Formula; Case; Method; Center-to-ligand d_min(Ti–C) [Å]; Maximum Ti–C distance (central atom to ligand) [Å]; Distance from central Ti to ligand Cl [Å]; Cl-Ti-Cl bond angle [degrees]; Cl–Ti–Cg angle (Cg = Cp ring centroid) [degrees]; Cp(centroid)–Ti–Cp(centroid) angle [degrees]
gaseous TiCp2Cl2⁻; doublet, anion of: dichlorobis(cyclopentadienyl)titanium; ωB97X-D3(BJ); 2.376; 2.431; 2.464; 89; 107; 132